Computed values

ZrSiS4 (R-3m) by PET-OMat-S (machine-learned potential) => formation energy -0.5 eV per atom
Hf2MnCo (I4mm) by RPBE (remark: doubtful: it includes the strain energy of another functional's geometry) => formation energy -0.2 eV per atom
PtCu (P-6m2) by PBEsol (remark: doubtful: it includes the strain energy of another functional's geometry) => formation energy -0.1 eV per atom
MoSi2C3 (P6_3mc) by PBEsol => formation energy 0.1 eV per atom
InB7P8 (Pmm2) by LDA (remark: doubtful: it includes the strain energy of another functional's geometry) => formation energy 0.2 eV per atom
In3PAsSb (P3m1) by PBE => formation energy -0.2 eV per atom
Hf6AlSiC4 (P-6m2) by PET-MAD-S 1.6 (machine-learned potential) => formation energy -1.0 eV per atom
Ni4MnCu3 (I4/mmm) by PBEsol (remark: doubtful: it includes the strain energy of another functional's geometry) => formation energy 0.0 eV per atom
Y2TiAlO6 (P4/mmm) by PBE => formation energy -3.0 eV per atom
In4Sb3As (P-43m) by PET-OMat-S (machine-learned potential) => formation energy -0.1 eV per atom
Hf2Ti2CN (Pm) by PBEsol (remark: doubtful: it includes the strain energy of another functional's geometry) => formation energy -1.0 eV per atom
ScZn3 (P6_3/mmc) by SevenNet-0 (machine-learned potential) => formation energy -0.3 eV per atom